Calculated properties

We ran LAK on r2SCAN geometries on an In atom (neighbours O at 2.08, 2.08, 2.14, 2.31 and 2.31 Å; nearest metal Zn at 3.17 Å; 4.2 Å from the defect) at an O vacancy (charge +1; the missing O was bonded to 2 In and 2 Zn; nearest metals In at 1.9 Å, In at 2.3 Å, Zn at 2.3 Å, Zn at 2.4 Å and Zn at 3.4 Å) in amorphous multicomponent oxide with In, Ga and Zn cations in a mole ratio of 1:3:2 (remark: a learned potential made the glass; this form is never the stable one in HSE06) and found that its integrated s spin density within the atom's PAW sphere is 0.013 electrons, its p-electron spin moment of the atom within its PAW sphere is 0.005 electrons and its d-orbital spin population in the atom's PAW sphere is 0.000 electrons.